DFT results

- LaCuZnP2 (P3m1): r2SCAN shifted to the HSE06 gap refractive index perpendicular to the c axis at 589 nm 4.31, refractive index at 589 nm for light polarized along c 3.92
- C<sub>6</sub>H<sub>9</sub>N<sub>3</sub>S<sub>3</sub> (#176): r2SCAN+rVV10 shifted to the HSE06 gap refractive index perpendicular to the c axis at 589 nm 2.08, refractive index at 589 nm for light polarized along c 1.63
- potassium lanthanum terbium selenide (K<sub>3</sub>La<sub>2</sub>TbSe<sub>6</sub>) (#12): r2SCAN+rVV10 shifted to the HSE06 gap n(589 nm, E ⊥ ab) 2.28, refractive index for 589 nm light polarised parallel to the b-axis 2.46, n (E ∥ a, λ = 589 nm) 2.46
- Rb2Rh(CO3)2 (C2/m): r2SCAN shifted to the HSE06 gap n(589 nm) nearly ⊥ ab 1.63, refractive index at 589 nm for light polarized at 6° to a 1.67, refractive index for 589 nm light polarised parallel to the b-axis 1.94
- CaHf2WO8 (Cmmm): r2SCAN shifted to the HSE06 gap n (E ∥ a, λ = 589 nm) 2.21, refractive index for 589 nm light polarised parallel to the b-axis 2.14, refractive index at 589 nm for light polarized along c 2.23
- GeF<sub>2</sub> (#19): r2SCAN+rVV10 shifted to the HSE06 gap n (E ∥ a, λ = 589 nm) 1.74, refractive index for 589 nm light polarised parallel to the b-axis 1.81, refractive index at 589 nm for light polarized along c 1.79
- thallium lead rhodium fluoride (TlPbRhF<sub>6</sub>) (#163): r2SCAN shifted to the HSE06 gap refractive index perpendicular to the c axis at 589 nm 1.76, refractive index at 589 nm for light polarized along c 1.72
- PbLu2Se4 (Pnma): r2SCAN+rVV10 shifted to the HSE06 gap n (E ∥ a, λ = 589 nm) 3.13, refractive index for 589 nm light polarised parallel to the b-axis 3.12, refractive index at 589 nm for light polarized along c 3.14
- TaHTeSe (#160): r2SCAN+rVV10 shifted to the HSE06 gap refractive index perpendicular to the c axis at 589 nm 3.92, refractive index at 589 nm for light polarized along c 3.43
- Cs<sub>2</sub>SrP<sub>4</sub>O<sub>12</sub> (#82): r2SCAN shifted to the HSE06 gap refractive index perpendicular to the c axis at 589 nm 1.56, refractive index at 589 nm for light polarized along c 1.58
- promethium neptunium nitride (Pm<sub>2</sub>NpN<sub>4</sub>) (#55): r2SCAN shifted to the HSE06 gap n (E ∥ a, λ = 589 nm) 2.92, refractive index for 589 nm light polarised parallel to the b-axis 2.95, refractive index at 589 nm for light polarized along c 2.94
- Rb<sub>2</sub>H<sub>7</sub>P<sub>3</sub>O<sub>9</sub> (#2): r2SCAN shifted to the HSE06 gap refractive index (589 nm, 45° from c) 1.49, index of refraction at 31° to the b-axis for a wavelength of 589 nm 1.50, refractive index at 589 nm for light polarized at 43° to a 1.53
- Lu4Hf3O12 (P-1): r2SCAN shifted to the HSE06 gap index of refraction at 53° to the b-axis for a wavelength of 589 nm 2.00, refractive index at 589 nm for light polarized at 29° to a 2.03, index of refraction at 39° to the b-axis for a wavelength of 589 nm 2.04
- ZnCN<sub>2</sub> (#166): r2SCAN shifted to the HSE06 gap refractive index perpendicular to the c axis at 589 nm 1.82, refractive index at 589 nm for light polarized along c 2.71
- lithium silver magnesium bromide (LiAgMgBr<sub>4</sub>) (#74): r2SCAN+rVV10 shifted to the HSE06 gap n (E ∥ a, λ = 589 nm) 1.90, refractive index for 589 nm light polarised parallel to the b-axis 1.92, refractive index at 589 nm for light polarized along c 1.91
- NaPHSe<sub>3</sub> (#12): r2SCAN shifted to the HSE06 gap refractive index for 589 nm light polarised parallel to the b-axis 2.53, refractive index (589 nm, 42° from c) 2.67, refractive index at 589 nm for light polarized at 16° to a 2.74